Q: What does transition-state theory on rev-vdW-DF2//r²SCAN+rVV10 (no better than guessing on published processes) give for the initial uptake of tris(dimethylamino)silane after the inhibitor (dimethylamino)trimethylsilane (100 Pa; a layer with a one-molecule gap in each cell wherever it stays) on bare W(110) versus amorphous SiO2 with 4.1 OH per nm² (precursor at 10 Pa) (remark: this method missed its lab check on sticking probabilities; first steps on ideal surfaces, not a film's selectivity; one patch of a glass that a learned potential made; the slab has a lower form; this approach missed its lab check on selectivity; uptake on SiO2 is rough; uptake on W(110) is rough)?
A: The decadic logarithm of the uptake rate ratio r(W(110))/r(SiO2) at 150 °C is 12.1 and the decadic logarithm of the uptake rate ratio r(W(110))/r(SiO2) at 250 °C is 11.2.